With r²SCAN, we obtain for Hf3PtSb7 (space group Pnma) a density of 10.30 g/cc, a formation energy with respect to competing phases of 35 meV atom⁻¹, a cohesive energy of 4.36 eV per atom and a N(EF) of 0.28 per eV per atom.
Calculations on lead pyrotantalate (space group C2/c) with r2SCAN+rVV10 yield a density of 9.45 g/cc, a formation energy with respect to competing phases of 45 meV atom⁻¹ and a cohesive energy of 6.41 eV per atom.
With r²SCAN, we obtain for ReFeIr2 (space group P4/mmm) a density of 18.72 g/cc, a formation energy with respect to competing phases of 80 meV atom⁻¹, a cohesive energy of 6.74 eV per atom and a N(EF) of 0.63 per eV per atom.
With LAK, we obtain for BaCa2P2 (space group P-3m1) a density of 2.97 g/cc and a formation energy with respect to competing phases of -52 meV atom⁻¹.